We ran harmonic transition-state theory on RPBE//rev-vdW-DF2 on Si<sub>2</sub>Cl<sub>6</sub>* decomposition to 2 SiCl<sub>3</sub>* over Si-terminated PtSi(011) in the b < a < c axis convention (remark: DFT didn't follow the whole path; the reactant is unbound in this method, so this means little) and found that its log10(k<sub>1</sub>/s⁻¹), forward step, T = 200 °C is 2.5, its log10(k<sub>1</sub>/s⁻¹), forward step, T = 300 °C is 4.2 and its log10(k<sub>1</sub>/s⁻¹), forward step, T = 400 °C is 5.4.
When the band of the Si-O stretch of OH bonded to Si (mixed with the bend of OH bonded to Si; motion of the slab's own bonds; one mode per cell) at the reacting site after the step O-H* + SiH2I2 → O-SiH2I* + HI on amorphous SiO<sub>2</sub> surface model (OH coverage = 4.1 nm⁻²) (1.5 nm² supercell) is calculated with rev-vdW-DF2 (remark: such values missed their lab check in r2SCAN+rVV10; one small patch, and a learned potential made the glass; the product may have lower forms), the harmonic frequency is 883 cm⁻¹.
When the reaction TiCpCl2* → TiCl2* + (Cp)* on Al-terminated Al3Ti(110) is calculated with harmonic transition-state theory on rev-vdW-DF2 (remark: this method missed its lab check on barriers; DFT didn't follow the whole path; an earlier saddle may be higher), the log10(k<sub>1</sub>/s⁻¹), forward step, T = 200 °C is -0.5, the log10(k<sub>1</sub>/s⁻¹), forward step, T = 300 °C is 2.1, the log10(k<sub>1</sub>/s⁻¹), forward step, T = 400 °C is 3.8 and the log10 of the reverse rate constant in s⁻¹ at 300 °C, per site at unit coverages is 7.3.
When solid Al2(tBu)2(NEtMe)2Cl2 (molecular crystal, space group P-421c, Z = 4 in the primitive cell) is calculated with rev-vdW-DF2, the average length of the Al–Cl bonds is 2.166 Å, the average length of the Al–C bonds is 1.995 Å, the average length of the Al–N bonds is 1.969 Å, the shortest Cl···H contact between neighbouring molecules is 2.87 Å, the shortest Cl···C contact between neighbouring molecules is 3.46 Å and the nearest H–H distance between neighbouring molecules is 2.29 Å.
We ran RPBE//rev-vdW-DF2 on the decomposition of the PF adsorbate to F and P adatoms on rhodium (211) and found that its transition-state energy relative to the adsorbed reactant is 0.99 eV.
We ran HSE06 on a tin-on-germanium substitution in α-quartz germanium dioxide (Δμ<sub>i</sub> = 0 for all elements, relative to the elemental phases) (remark: not checked against measurements) and found that its E<sub>form</sub> (E<sub>F</sub> at midgap) is 1.20 eV, its ground-state defect charge for E<sub>F</sub> − E<sub>V</sub> = E<sub>g</sub>/2 is 0.00 e, its E<sub>form</sub> at the VBM (q = +1) is 0.90 eV and its E<sub>form</sub> at the VBM (q = 0) is 1.20 eV.
We ran LDA on polar orthorhombic (Pca21) ZrO2 with Yb on 12.5% of the cation sites and compensating vacancies on 3.12% of the O sites (stress-free, one quasi-random Zr28Yb4O62 cell, single domain, axis 1 the long one and 3 along the polarization as counted from fluorite) (remark: not checked against measurements; the polar phase is strongly distorted; the atoms moved further after the cell was relaxed, which leaves some stress) and found that its C<sub>44</sub> is 50 GPa, its C<sub>55</sub> is 57 GPa and its C<sub>66</sub> is 92 GPa.
When the reaction MoCl5 → MoCl4* + Cl* at a full inhibitor layer of bis(dimethylamino)dimethylsilane (bound by SiMe2(NMe2)2 + H* → SiC4H12N* + C2H7N; 2.0 per nm²) on amorphous TiO2 with 4.1 OH per nm² (1.46 nm² cell) is calculated with rev-vdW-DF2//r2SCAN+rVV10 (remark: not checked against measurements; one patch of a glass that a learned potential made), the ΔE‡ relative to the separated reactants is -0.42 eV and the increase in TS energy caused by the inhibitor, relative to the uninhibited surface, each at its best site is 0.68 eV.
We ran r2SCAN+rVV10 on the reaction [C6H6N]* + Mo(NtBu)2(NMe2)2 → NMe2* + [C6H6N]Mo(NtBu)2(NMe2) (Mo(NtBu)2(NMe2)2 = bis(tert-butylimido)bis(dimethylamido)molybdenum) at a full inhibitor layer of aniline (bound by aniline + OH* → C6H6N* + H2O; 4.5 per nm²) on amorphous Al2O3 with 7.2 OH per nm² (1.11 nm² cell) (remark: not checked against measurements; a higher saddle may lie on the way; a surface atom is drawn up, over an unknown barrier; an inhibitor lifts off the surface, over an unknown barrier; from a constrained structure, not a true saddle; includes a rearrangement of the surface; one patch of a glass that a learned potential made; the slab has a lower form; the top may be a constrained point on the way into the layer) and found that its ΔE‡ relative to the separated reactants is 2.59 eV.
When gaseous Zn(NEt2)2 (name: bis(diethylamido)zinc) is calculated with binary-encounter-Bethe (BEB) theory on Hartree-Fock orbitals with an ωB97M-V threshold (remark: not checked against measurements), the total electron impact ionisation cross-section at 50 eV is 26.9 Å², the total electron impact ionisation cross-section at 70 eV is 28.7 Å², the total electron impact ionisation cross-section at 100 eV is 28.2 Å², the total electron impact ionisation cross-section at 200 eV is 22.9 Å², the total electron impact ionisation cross-section at 500 eV is 13.8 Å² and the total electron impact ionisation cross-section at 1000 eV is 8.48 Å².
We ran RPBE at r2SCAN's lattice on Cl on C's site next to Si on C's site in 4H-SiC (P63mc) (4H polytype, charge +3, C1 symmetry, local vibrational mode: the 2nd highest of 2, in a phonon gap) (remark: its lab check passed, but had no case like this) and found that its harmonic vibrational frequency is 677 cm⁻¹.
We ran HSE06 + transition-state theory with a kT/h prefactor on missing O atom near the interface of amorphous HfO<sub>2</sub> with amorphous SiO<sub>2</sub> (1.5 Å into the amorphous SiO2 from interface 1, total charge +2, reaction: H in the O vacancy + H on a nearby anion → the vacancy + H2) (remark: one path at one site in one model; more than one step, with one saddle converged; the reactants have a lower arrangement; not checked against measurements) and found that its log10(k<sub>f</sub>/s⁻¹) with zero-point energy correction at 125 °C is -0.4 and its log10(k<sub>f</sub>/s⁻¹) with zero-point energy correction at 400 °C is 5.2.
We ran PBEsol on the [1-10] step on the (110) surface of nickel monoaluminide (No. 221) (unreconstructed monolayer-high step on vicinal (2 2 -1) with 5.7 Å wide terraces, second most favorable edge termination in PBEsol at the midpoint of the chemical potential range, 7-fold Ni as its least coordinated atom, Al-deficient by 0.5 atoms per step repeat compared with bulk plus terraces, at the 7-fold coordinated Ni atom with a 2.98 Å bond cutoff) and found that its outward relaxation perpendicular to the vicinal surface relative to the bulk-terminated position is -0.27 Å, its average bond length change relative to bulk is -5.6 % and its occupied d-band center relative to the Fermi level is -1.57 eV.
When an S atom (bonded to 2 C, and to Si of the surface) of intact adsorbed thiophene on clean NiSi(010) surface (indexed in Pnma with b as the shortest axis) (adsorbate coverage of 0.89 per nm²) is calculated with r2SCAN ΔSCF on r2SCAN+rVV10 geometries (remark: not checked against measurements; the thin slab distorts; the surface is metastable, as it has a lower form), the core-level S 2p3/2 binding-energy shift (relative to S bonded to 2 C in gaseous thiophene, after adding the adsorbate-free surface's work function) is -1.50 eV, the initial-state part of the S 2p3/2 shift (relative to S bonded to 2 C in gaseous thiophene, after adding the adsorbate-free surface's work function) is 1.54 eV and the final-state (screening) part of the S 2p3/2 shift (relative to S bonded to 2 C in gaseous thiophene, after adding the adsorbate-free surface's work function) is -3.04 eV.
We ran optB88-vdW//r2SCAN+rVV10 on the reaction O-H* + HfCpCl3 → O-HfCl3* + CpH (HfCpCl3 = trichloro(cyclopentadienyl)hafnium) on OH- and NH-terminated β-Si<sub>3</sub>N<sub>4</sub>(0001) (6.0 OH/nm², 6.0 NH/nm²) (1.50 nm² surface unit cell) (remark: r2SCAN+rVV10 missed its lab check on barriers; includes a surface proton's move; the slab has a lower form) and found that its surface reaction barrier starting from the adsorbed state is 1.66 eV.
We ran r2SCAN-D4//ωB97X-D3(BJ) on gaseous RhOI (name: iodooxorhodium) (remark: the singlet is spin-contaminated, so the true gap is probably about twice this) and found that its ΔE<sub>elec</sub>(singlet − triplet) is 0.24 eV.
We ran PBEsol + Boltzmann transport with a constant mean free path on LiPd (No. 187) (r2SCAN-optimized geometry) (remark: the same calculation in r2SCAN missed its lab check; so anisotropic that a polycrystal's value can lie far from the mean) and found that its 295 K ordinary Hall coeff. (low field, B along a, − for electrons, + for holes) is -2.13 ×10⁻¹⁰ m³/C, its weak-field ordinary Hall constant at 295 K for a c-axis field (positive if hole-like) is 0.778 ×10⁻¹⁰ m³/C and its direction-averaged ordinary low-field Hall coefficient R<sub>H</sub> at 295 K (negative for electrons) is -1.16 ×10⁻¹⁰ m³/C.
When the Cl-for-O substitution in amorphous In-Zn oxide with 1 In to every 2 Zn (E<sub>F</sub> at the CBM, chemical potentials referenced to ½Cl<sub>2</sub> and ½O<sub>2</sub>) is calculated with DD-PBE0 (remark: a learned potential made the glass; not checked against measurements; some of its traps are shallow in r2SCAN, and may ionise in a larger cell), the σ(E<sub>f</sub>) over sites, q = -1 is 0.94 eV.
When Zr(NMe2)4 adsorbed on TiN(111), with a full layer of O in the places of the next N (molecularly adsorbed at 0.68 per nm²) is calculated with r2SCAN+rVV10 (remark: partly dissociated, with a bond stretched by over 18%; an idealized termination; at best metastable, as a reacted form is lower in r2SCAN+rVV10; a bond of the surface opens), the q<sub>ads</sub> (Bader, net) is 0.54 e and the work function shift upon adsorption is -2.39 eV.
We ran r2SCAN ΔSCF on r2SCAN+rVV10 geometries on an N atom (in C10H24MoN3; bonded to C and Mo, and to 2 Mo of the surface; one of 2 alike) of reacted Mo(NtBu)2(NMe2)2 (split into C10H24MoN3 (on Mo) and C2H6N (on Mo)) on clean Mo(110) (adsorbate coverage of 0.65 per nm²) (remark: not checked against measurements; other products may be lower) and found that its core-level N 1s binding-energy shift (relative to N bonded to C and Mo in gaseous Mo(NtBu)2(NMe2)2, after adding the adsorbate-free surface's work function) is 0.14 eV, its initial-state part of the N 1s shift (relative to N bonded to C and Mo in gaseous Mo(NtBu)2(NMe2)2, after adding the adsorbate-free surface's work function) is 2.25 eV and its final-state (screening) part of the N 1s shift (relative to N bonded to C and Mo in gaseous Mo(NtBu)2(NMe2)2, after adding the adsorbate-free surface's work function) is -2.11 eV.
When the reaction Hf(N(CH3)2)2(NH3)* → Hf(N(CH3)2)2(NH2)* + H* on Hf/N-terminated HfN(100) is calculated with RPBE//rev-vdW-DF2 (remark: this method puts whole depositions too far uphill; the program warned about an electronic state), the ΔE<sub>rxn</sub> (species adsorbed separately) is -0.69 eV.
When the gas-phase ion-pair formation e⁻ + AsH2(NEtMe) → AsH(NEtMe)⁺ + H⁻ + e⁻ is calculated with PBE0-D3(BJ)//ωB97X-D3(BJ) (remark: not checked against measurements), the thermodynamic threshold energy at 0 K is 8.83 eV.
When WTe2 (Pmn21) (r2SCAN structure, axes a < b < c) is calculated with HSE06 (remark: without dispersion, so weakly bound layers or chains may lie too far apart; its Fermi surface is small, so slight doping could change this greatly; this method found a gap on its coarse mesh, which may be false), the Sharvin conductance per unit area through the (111) plane is 0.0274 ×10¹⁵ S/m².
When the vacancy-lithium pair (V<sub>Si</sub>–Li<sub>i</sub>) in diamond cubic silicon (charge +1, spin 1, about Cs symmetry, nucleus: Si with 3 Si at 2.35 to 2.36 Å, 3.97 Å from the atom with the most spin) is calculated with HSE06, the net spin within the atom's Voronoi cell is -0.162 electrons, the PAW-sphere s spin population of the atom is -0.005 electrons, the PAW-sphere p spin population of the atom is -0.061 electrons and the integrated d spin density inside the atomic PAW sphere is 0.002 electrons.